Ga2In2P3As in R3m, no. 160 by r²SCAN → lattice parameter along the a axis 4.046 Å, lattice parameter c 79.89 Å
Ta2ZrHfTe8 in P-3m1, no. 164, substitutional sulfur on the tellurium site (site 1 of 4), 1-in-24 replacement by r2SCAN+D3(BJ) → lattice parameter along the a axis 3.830 Å, lattice parameter c 27.03 Å, mean distance between the dopant and its 3 nearest neighbours 2.432 Å, relative change in volume per atom -0.704 %
B3P2Sb in P3m1, no. 156, substitutional tellurium on the phosphorus site (site 4 of 4), 1-in-16 replacement by r²SCAN → lattice parameter along the a axis 3.415 Å, lattice parameter c 16.64 Å, mean distance between the dopant and its 4 nearest neighbours 2.254 Å, relative change in volume per atom 1.819 %
fluorite-type In2Au, substitutional silver on the indium site, 1-in-16 replacement by r²SCAN → lattice parameter along the a axis 6.549 Å, mean distance between the dopant and its 4 nearest neighbours 2.877 Å, relative change in volume per atom -0.783 %